Calculated properties

a free-standing (001) film of 6 cation layers cut from monoclinic (P21/c) ZrO2 (2×1 cell, bare, doped with 1 Nb for Zr and 1 N for O per 54 Å² cell, dopants in the second cation layer) was studied in LDA on r2SCAN+rVV10 geometries (remark: the same calculation in r2SCAN+rVV10 missed its lab check), where its Nb segregation energy relative to the central layer of the film, negative for favorable segregation equals -0.032 eV per Nb.